## Zn₃AuCu in P2₁/m, monoclinic
r2SCAN results
mean net atomic charge of Cu from Bader analysis: -0.17 e
mean net atomic charge of Au from Bader analysis: -0.62 e
mean net atomic charge of Zn from Bader analysis: 0.26 e

## HgCuKS₂ in P2/c, monoclinic
r2SCAN+rVV10 results
mean net atomic charge of K from Bader analysis: 0.83 e
mean net atomic charge of Cu from Bader analysis: 0.38 e
mean net atomic charge of Hg from Bader analysis: 0.49 e
mean net atomic charge of S from Bader analysis: -0.85 e

## C₁₂H₂₀AuN₃Se in P1̄, triclinic
r2SCAN+rVV10 results
mean net atomic charge of N from Bader analysis: -1.30 e
mean net atomic charge of H from Bader analysis: 0.04 e
mean net atomic charge of Au from Bader analysis: 0.09 e
mean net atomic charge of C from Bader analysis: 0.25 e
mean net atomic charge of Se from Bader analysis: 0.11 e

## Mo₂La₂C₃ in P2₁/c, monoclinic
r2SCAN results
mean net atomic charge of La from Bader analysis: 1.42 e
mean net atomic charge of Mo from Bader analysis: 1.00 e
mean net atomic charge of C from Bader analysis: -1.61 e

## NpCa₂LiN₄ in I4/mmm, tetragonal
r2SCAN results
mean net atomic charge of Li from Bader analysis: 0.89 e
mean net atomic charge of Ca from Bader analysis: 1.46 e
mean net atomic charge of Np from Bader analysis: 2.37 e
mean net atomic charge of N from Bader analysis: -1.54 e

## Ga₃Pd₁₂Fe in P4/mmm, tetragonal
r2SCAN results
mean net atomic charge of Fe from Bader analysis: 0.86 e
mean net atomic charge of Pd from Bader analysis: -0.24 e
mean net atomic charge of Ga from Bader analysis: 0.68 e

## TaCe₆O₁₂ in R3̄, rhombohedral
r2SCAN+U results
mean net atomic charge of Ce from Bader analysis: 2.19 e
mean net atomic charge of Ta from Bader analysis: 3.01 e
mean net atomic charge of O from Bader analysis: -1.35 e

## InY₃ in I4/mmm, tetragonal
r2SCAN results
mean net atomic charge of Y from Bader analysis: 0.73 e
mean net atomic charge of In from Bader analysis: -2.19 e